r2SCAN meta-GGA gives Y6CO2N2 [C2/m] an average net Bader charge per Y atom of 1.71 e, an average net Bader charge per C atom of -2.37 e, an average net Bader charge per O atom of -1.55 e and an average net Bader charge per N atom of -2.05 e.
r2SCAN+U gives SrV$_{2}$(P$_{2}$O$_{7}$)$_{2}$ [P$\bar{1}$] an electron band mass of 21.00 mₑ.
GW (G₀W₀@HSE06) predicts that BeGeSb2 [I-42d] has a calculated smallest valence-to-conduction band separation at the same k-point of 1.15 eV, a Z(VBM) of 0.79 and a spectral weight of the quasiparticle peak at the CBM of 0.80.
r2SCAN meta-GGA predicts that La$_{2}$Au$_{4}$Zn$_{3}$In [P$\bar{4}$m2] has a bare intraband plasma frequency ħω_p of 4.35 eV, a lowest principal unscreened plasma frequency of 3.34 eV, a lowest plasmon energy ħω_pl of 11.04 eV, a negative of the ratio of the real to the imaginary part of the permittivity at 633 nm of 0.79, a total solar absorptance of an opaque surface of 33 % and a luminous transmittance of a 10 nm thick film of 37 %.
r2SCAN meta-GGA gives Mg$_{2}$ZrZn$_{4}$ [Immm] an orbital-resolved DOS at E$_{F}$ for Zr 4d (eV⁻¹ per Zr atom) of 1.33 and an orbital-resolved DOS at E$_{F}$ for Zn 3d (eV⁻¹ per Zn atom) of 0.009.
r2SCAN meta-GGA predicts that Y4Ti3SnO14 [R-3m] has an electron band mass of 2.20 mₑ.
r2SCAN meta-GGA gives ScHf$_{3}$Ru$_{4}$ [Pmmm] a Re(ε) at 633 nm of 4.9 and an Im(ε) at 633 nm of 24.
r2SCAN meta-GGA gives AgZn$_{4}$Ga$_{5}$ [C2/m] a Drude plasma frequency of 7.34 eV, a √⟨v_F²⟩ of 10.8 ×10⁵ m/s, a ρ$_{0λ}$ product of 10.7 ×10⁻¹⁶ Ω m², a ħω_p,min of 6.26 eV, a maximum plasma energy ħω_p of 8.93 eV and a product of resistivity and electron mean free path along the most favourable axis of 7.80 ×10⁻¹⁶ Ω m².